Computed values

Task: estimate the WC result for a film, in (101) orientation, of CrNb4Si3 (approximately 9 Å thick).
Answer: work function 3.9 eV

Q: What does optB88-vdW give for the (110) orthorhombic RhIr2Fe surface in Pmm2 (8.7 Å slab) (remark: not the ground state)?
A: The work function is 5.2 eV.

Task: estimate the r2SCAN+SOC result for the (110) surface of TaW in Fd-3m (9.1 Å film).
Answer: work function 4.8 eV

Q: What does TM give for a film, in (11-20) orientation, of PbAgLa (thickness ~7 Å, Au replacing the outermost Ag atoms)?
A: The work function is 3.7 eV.

Q: What does DFT (r2SCAN) give for the (110) surface of Ti2MnFe in Fm-3m (4.1 Å film) (remark: doubtful)?
A: The work function is 4.2 eV.

Q: What does r2SCAN+rVV10 give for Ga-site Hg (HgGa) in a sheet of ordered In0.5Ga0.5S0.5Te0.5 (site fraction 1/9) (remark: doubtful)?
A: The work function is 5.7 eV.

Q: What does DFT (r2SCAN) give for the (100) tetragonal MgBa8 surface in I4/mmm (14.2 Å slab)?
A: The work function is 2.3 eV.

Q: What does DFT (r2SCAN) give for the (010) orthorhombic Al6NiFe5 surface in Cmmm (6.0 Å slab) (remark: doubtful)?
A: The work function is 4.8 eV.